GaSc₂BBi₄ in P3m1, fixed GaAl₂BBi₄ cell | GGA-PBE | average nearest-neighbor distance: 2.624 Å | Sc-site bond length averaged over the 4 nearest neighbours: 2.797 Å
CrAsS₄, 2D sheet, isotropic in-plane strain of +0.75% | r²SCAN (remark: not the ground state) | average nearest-neighbor distance: 2.216 Å | thickness between the outermost atoms: 3.635 Å | shortest S–neighbor distance in the first coordination shell: 2.147 Å | maximum distance from S to its first-shell neighbors: 2.471 Å
boron antimonide, 2D sheet | GGA-PBEsol | average nearest-neighbor distance: 2.138 Å | thickness between the outermost atoms: 0.000 Å | unit cell dimension a: 3.704 Å | Sb-site bond length averaged over the 3 nearest neighbours: 2.138 Å
B₂NAs in P6̄m2, fixed B₂NP cell | rVV10 | average nearest-neighbor distance: 1.690 Å | As-site bond length averaged over the 3 nearest neighbours: 1.690 Å
ScInAlN3 in P3m1, -2.25% biaxial strain in the (10-10) plane, other dimensions held | LDA | average nearest-neighbor distance: 2.114 Å | shortest In–neighbor distance in the first coordination shell: 2.218 Å | maximum distance from In to its first-shell neighbors: 2.263 Å
rock-salt tantalum carbide, -2.4% equibiaxial strain in (001), other strain components zero | GGA-PBE | average nearest-neighbor distance: 2.186 Å | shortest C–neighbor distance in the first coordination shell: 2.186 Å | maximum distance from C to its first-shell neighbors: 2.239 Å
Si₅C₃Ge₂ in I4̄m2, +3% equibiaxial strain in (001), other strain components zero | r²SCAN | average nearest-neighbor distance: 2.073 Å | shortest Ge–neighbor distance in the first coordination shell: 2.315 Å | maximum distance from Ge to its first-shell neighbors: 2.315 Å
SnHf2SiO8 in Immm, on the lattice of SnGe2SiO8 | GGA-PBEsol | average nearest-neighbor distance: 1.823 Å | Hf-site bond length averaged over the 6 nearest neighbours: 1.982 Å
CoMnOS in Cm, [010] axis strained by +2%, remaining dimensions unchanged | GGA-PBE | average nearest-neighbor distance: 2.012 Å | shortest Mn–neighbor distance in the first coordination shell: 2.001 Å | maximum distance from Mn to its first-shell neighbors: 2.122 Å
cobalt monoboride in Pnma, [100] axis strained by +2%, remaining dimensions unchanged | GGA-PBEsol | average nearest-neighbor distance: 1.960 Å | shortest Co–neighbor distance in the first coordination shell: 2.078 Å | maximum distance from Co to its first-shell neighbors: 2.142 Å
InGaSe₂ (indium gallium selenide) in I222, fixed InGaTe₂ cell | GGA-PBE | average nearest-neighbor distance: 2.769 Å | Se-site bond length averaged over the 2 nearest neighbours: 2.587 Å
AgInCr₂O₈ (silver indium chromium oxide) in I4̄, fixed AgInMo₂O₈ cell | GGA-PBE (remark: doubtful) | average nearest-neighbor distance: 1.812 Å | Cr-site bond length averaged over the 4 nearest neighbours: 1.681 Å
In₂Os₂O₇ (indium osmium oxide) in Fd3̄m, fixed Bi₂Os₂O₇ cell | r²SCAN | average nearest-neighbor distance: 2.090 Å | In-site bond length averaged over the 2 nearest neighbours: 2.247 Å
MgInP2C2 in Pmm2, on the lattice of MgInB2C2 | GGA-PBEsol | average nearest-neighbor distance: 1.882 Å | P-site bond length averaged over the 3 nearest neighbours: 1.794 Å
NbWO₅ (niobium tungsten oxide) in Amm2, fixed IrWO₅ cell | GGA-PBEsol | average nearest-neighbor distance: 1.899 Å | Nb-site bond length averaged over the 6 nearest neighbours: 1.983 Å
HgSb3 in I4/mmm, on the lattice of HgBi3 | r²SCAN | average nearest-neighbor distance: 3.391 Å | Sb-site bond length averaged over the 14 nearest neighbours: 3.615 Å
Ta-Cu compound TaCu in R3̄m, +2.25% equibiaxial strain in (0001), other strain components zero | GGA-PBEsol | average nearest-neighbor distance: 2.805 Å | shortest Ta–neighbor distance in the first coordination shell: 2.805 Å | maximum distance from Ta to its first-shell neighbors: 2.822 Å
Zn4S3Se in Pm, +1.5% uniaxial strain along [001], other dimensions held | r²SCAN | average nearest-neighbor distance: 2.356 Å | shortest S–neighbor distance in the first coordination shell: 2.332 Å | maximum distance from S to its first-shell neighbors: 2.367 Å
ZrHfCN in R3m, -2.25% equibiaxial strain in (0001), other strain components zero | GGA-PBEsol | average nearest-neighbor distance: 2.248 Å | shortest Zr–neighbor distance in the first coordination shell: 2.264 Å | maximum distance from Zr to its first-shell neighbors: 2.281 Å
SbTaC₂ in P6₃mc, fixed SbVC₂ cell | GGA-PBE | average nearest-neighbor distance: 2.076 Å | Ta-site bond length averaged over the 4 nearest neighbours: 2.062 Å
SnPtS₄ (tin platinum sulfide), 2D sheet, ε_xx = +3%, other strain components zero, x ∥ shortest lattice vector | r²SCAN | average nearest-neighbor distance: 2.433 Å | thickness between the outermost atoms: 2.763 Å | shortest Pt–neighbor distance in the first coordination shell: 2.398 Å | maximum distance from Pt to its first-shell neighbors: 2.422 Å
AgAuCd₂As₂ (silver gold cadmium arsenide) in R3m, fixed AgAuCd₂Sb₂ cell | GGA-PBE | average nearest-neighbor distance: 2.883 Å | As-site bond length averaged over the 4 nearest neighbours: 2.891 Å
Li₂AlBZrO₆ in R3m | GGA-PBE | average nearest-neighbor distance: 1.731 Å
Li-Pd-Ga compound LiPdGa₆ in P4/mmm, fixed CePdGa₆ cell | GGA-PBE | average nearest-neighbor distance: 2.634 Å | Li-site bond length averaged over the 16 nearest neighbours: 3.362 Å
VSe2 in P-3m1, on the lattice of SnSe2 | PBE+D3(BJ) | average nearest-neighbor distance: 2.597 Å | V-site bond length averaged over the 6 nearest neighbours: 2.597 Å
NiAs-type molybdenum mononitride, [112̄0] axis strained by +4.5%, remaining dimensions unchanged | GGA-PBEsol | average nearest-neighbor distance: 2.179 Å | shortest N–neighbor distance in the first coordination shell: 2.179 Å | maximum distance from N to its first-shell neighbors: 2.192 Å
PbCdS₂ (lead cadmium sulfide) in P6̄m2, fixed PbCdSe₂ cell | r²SCAN+rVV10 | average nearest-neighbor distance: 2.617 Å | mean first-shell distance ⟨R⟩ for the S site: 2.661 Å
Ta-Nb-Ru-Co compound TaNbRu₂Co₂ in Imm2, [010] axis strained by -1.5%, remaining dimensions unchanged | r²SCAN | average nearest-neighbor distance: 2.556 Å | shortest Ta–neighbor distance in the first coordination shell: 2.827 Å | maximum distance from Ta to its first-shell neighbors: 2.997 Å
AlInPAs in Pmm2, +1.5% equibiaxial strain in (001), other strain components zero | GGA-PBEsol | average nearest-neighbor distance: 2.477 Å | shortest As–neighbor distance in the first coordination shell: 2.486 Å | maximum distance from As to its first-shell neighbors: 2.624 Å
indium in Cmce | GGA-PBEsol | average nearest-neighbor distance: 2.841 Å | unit cell dimension a: 5.175 Å | cell length b: 8.672 Å | c lattice constant: 5.051 Å | In-site bond length averaged over the 7 nearest neighbours: 3.051 Å
MoSi3C4 in P3m1, +6.75% shear strain between [11-20] and [1-100] | r²SCAN | average nearest-neighbor distance: 1.885 Å | shortest C–neighbor distance in the first coordination shell: 1.865 Å | maximum distance from C to its first-shell neighbors: 2.118 Å
zinc-blende boron phosphide in F4̄3m, [111] axis strained by -1.5%, remaining dimensions unchanged | GGA-PBEsol | average nearest-neighbor distance: 1.936 Å | shortest P–neighbor distance in the first coordination shell: 1.936 Å | maximum distance from P to its first-shell neighbors: 1.952 Å